SevenNet-l3i5+D3(BJ) (machine-learned potential) run on TiSc2O5 in Cmcm, #63 finished: atomic volume = 12.6 A^3/atom
HSE06 run on Ge3SeTe2 in P3m1 finished: calculated widest band gap in the vicinity of the Fermi level = 0.719 eV, calculated HOMO-LUMO gap = 0.719 eV
SCAN+rVV10 run on Ni4V3Si4 in Immm, #71, Vac(V)⁰ (6-fold site), 33-atom simulation cell (remark: doubtful) finished: total spin magnetic moment of the cell = 9.289 μB
LDA run on Cs2BaSrTe2F2 in P4mm finished: E_form = -2.35 eV atom⁻¹
r2SCAN run on L12 Pt3Ti, Co(Ti), 1-in-8 replacement (remark: doubtful) finished: electronic density of states near the Fermi level (within about 0.4 eV) = 0.494 states/eV per atom
r2SCAN run on In2Ag2SSe3 in C2, #5, Cl(S), 1-in-4 replacement finished: substitutional energy = 0.54 eV
r2SCAN run on thallium metaperiodate (TlIO4) in I4_1/a, #88, V(O)⁰, 24-atom simulation cell finished: mean radial shift ⟨Δr⟩ of the defect's first neighbours (negative if inward) = -0.076 Å, displacement d_max of the most displaced host atom = 0.262 Å
r²SCAN+D3(BJ) run on SnZrHf2S8 in Pm, #6, two-dimensional (2D) nanosheet, 2 ML finished: energy of cleavage = 0.33 J/m2
PBEsol run on BiNiTe in Pmn2_1, #31 finished: Debye temperature derived from elastic moduli = 228.1 K
PET-OMat-S (machine-learned potential) run on K7TaAs4 in Pmn21, neutral K vacancy (16-fold site), 24-atom cell, from the pure elements finished: ΔE_f = 0.74 eV
LDA run on Ni5Nb3Sb5 in C2, #5, Ni(Sb)⁰ (site 2 of 3), relative to the pure elements, supercell of 26 atoms (remark: doubtful: it includes the strain energy of another functional's geometry) finished: ΔE_f = 3.99 eV
MACE-MPA-0 (machine-learned potential) run on Zn2Rh5Ti in I4/mmm, #139 finished: elastic stiffness constant C44 = 111.1 GPa, ν (Hill average) = 0.315, longitudinal wave speed c_L in a polycrystal = 5.354 km/s, transverse acoustic velocity v_T in polycrystalline form = 2.782 km/s, Debye temperature derived from elastic moduli = 382.9 K
HSE03 run on Zn7MgS4Se4 in Cm, #8, Te(S) (site 2 of 4), 1-in-8 replacement finished: calculated widest band gap in the vicinity of the Fermi level = 2.412 eV, calculated HOMO-LUMO gap = 2.412 eV
HSE06 run on LaTi2Ir2 in I4/mmm, neutral Ir vacancy, 25-atom cell finished: electronic density of states near the Fermi level (within about 0.4 eV) = 0.771 states/eV per atom
r2SCAN run on Sr2CaP2O8 in R-3m, Ge substituting for P, 1 in 8 finished: substitutional energy = 6.18 eV
r²SCAN+SOC run on MgLaIrGe2 in I-4m2, (100) surface, 10.4 Å film finished: electronic density of states near the Fermi level (within about 0.2 eV) = 0.523 states/eV per atom